Simulation summary

When tetragonal ordered B2CSe0.5S0.5 (I-4) is calculated with DD-r2SCANH, the median energy of optical excitations is 8.086 eV. When a neutral C vacancy defect (v_C) (next to 2 Ta) in triclinic Y2Ta2C3 (P-1) (35-atom supercell, referenced to the pure elements) is calculated with MACE-MPA-0 (machine-learned potential), the formation enthalpy is 1.74 eV.